the homogeneous gas reaction in which PtCl2(CO) oxidatively adds H2 to afford PtH2Cl2(CO) was studied in PBE0-D3(BJ)//ωB97X-D3(BJ) (remark: the same calculation in ωB97M-V missed its lab check on activation energies), where its TS enthalpy at 298 K relative to separated reactants (singlet pathway, step 2 of 2) equals -4.0 kJ mol⁻¹.
Within PBE0-D3(BJ)//ωB97X-D3(BJ), gaseous Si(NMe2)3(OiPr) (name: tris(dimethylamino)(isopropoxy)silane) (remark: not checked against measurements) is found to have a VIE of 7.37 eV and an adiabatic IP of 6.91 eV.
Within transition-state theory on HSE06-D3(BJ)//r2SCAN+rVV10, the reaction O-[C4H12NSi]* + Ru(EtCp)2 → O-Ru(EtCp)* + [C4H12NSi]EtCp (Ru(EtCp)2 = bis(ethylcyclopentadienyl)ruthenium) at a full inhibitor layer of bis(dimethylamino)dimethylsilane (bound by SiMe2(NMe2)2 + H* → SiC4H12N* + C2H7N; 2.0 per nm²), less one molecule per cell, on β-Si3N4(0001) with surface group densities of 6.0 nm⁻² (OH) and 6.0 nm⁻² (NH) (cell footprint 1.50 nm², gas pressure set to 10 Pa) (remark: not checked against measurements; from a constrained structure, not a true saddle; the slab has a lower form; with estimated vibrations) is found to have a base-10 logarithm of the unimolecular rate constant from the adsorbed state in s⁻¹ at 250 °C of -47.9.
the gas-phase reaction SnMe(NMe2)3 → Sn(NMe2)3 + Me was studied in PBE0-D3(BJ), where its ΔH_diss(298 K) of the bond equals 246.9 kJ mol⁻¹ and its molar reaction entropy Δ_rS_m at 298 K and 1 bar equals 151 J/(mol K).
Within r2SCAN+rVV10//rev-vdW-DF2, CNH* → NH* + C* on Si-terminated tetragonal WSi2(112) (remark: not checked against measurements; the surface itself rearranges) is found to have a ΔE of reaction with adsorbates at infinite separation of -0.29 eV.
A Ga atom (bonded to 4 O; 2.78 Å from the defect) at an O vacancy holding one H (charge -1; as H on metal; the missing O was bonded to 3 In; nearest metals In at 1.9 Å, In at 1.9 Å, In at 2.0 Å, Zn at 2.9 Å and Ga at 3.5 Å) in amorphous InGaZnO4 (cooled at 3 K/ps) was studied in r2SCAN meta-GGA (remark: not checked against measurements; a learned potential made the glass; metals trap two of the electrons, and in HSE06 such forms are almost never as stable as charge +1; includes a lasting rearrangement of the glass; without the cell's charged background, about 0.2 eV higher per unit of positive charge; with the core hole its sign may differ), where its Ga 1s binding energy shift in the initial-state approximation, relative to the Ga mean in the pristine film equals 0.49 eV and its defect-induced initial-state shift in the Ga 1s binding energy of the same atom equals -0.15 eV.
Sn on Zn's site in ZnTe (F-43m) was studied in r2SCAN+rVV10 with HSE06 band edges (remark: spin-orbit coupling matters here, and is left out), where its charge-state transition level (+2/+1) referenced to the VBM equals 0.64 eV, its charge-state transition level (+2/+1) under the CBM equals 1.69 eV, its charge-state transition level (+1/0) referenced to the VBM equals 1.05 eV and its charge-state transition level (+1/0) under the CBM equals 1.28 eV.
zinc at the Σ13 (510)[001] symmetric tilt boundary of body-centered cubic Mo (solute swapped for a Mo atom 1.3 Å from the plane of the boundary, one per 0.76 nm² of boundary area) was studied in r2SCAN meta-GGA (remark: this method missed its lab check), where its solute segregation energy, referenced to a substitutional site in bulk Mo (negative values favour segregation) equals -0.65 eV.
Within r2SCAN-D4//ωB97X-D3(BJ), gaseous SiCl(NMe2)3 (name: chlorotris(dimethylamino)silane) (remark: not checked against measurements) is found to have a VIE of 7.54 eV and an adiabatic IP of 7.10 eV.
Within r2SCAN+rVV10, the reaction Ru(EtCp)2 → C14H17Ru* + H* (by C-H scission; Ru(EtCp)2 = bis(ethylcyclopentadienyl)ruthenium) at a full inhibitor layer of (dimethylamino)trimethylsilane (bound by SiMe3(NMe2) → SiC5H14N* + ½ H2; 2.0 per nm²), less one molecule per cell, on clean (0001) facet of Co (supercell area of 1.47 nm²) (remark: not checked against measurements) is found to have a ΔEr for forming the adsorbed products from the non-interacting reactants of -1.17 eV.
a free-standing (-101) film of 8 cation layers cut from monoclinic (P21/c) ZrO2 (with 3 HCl taken up on each face per 35 Å² cell) was studied in one-shot HSE06 on r2SCAN+rVV10 orbitals and geometries (remark: not checked against measurements; sensitive to the arrangement of H), where its Δ(E_vac − E_VBM) relative to the bare film (bulk VBM, mean of the two faces) equals 1.81 eV.
the 180° domain wall on (31-40) in wurtzite GaN (an IDB* with a kink every 3½ cells, whose step moves those kinks, at +2% biaxial strain across the polar axis) was studied in LDA on r2SCAN+rVV10 geometries (remark: not checked against measurements), where its wall energy equals 342 mJ/m² and its barrier to domain-wall propagation by one step, whole wall moving together equals 134.1 mJ/m².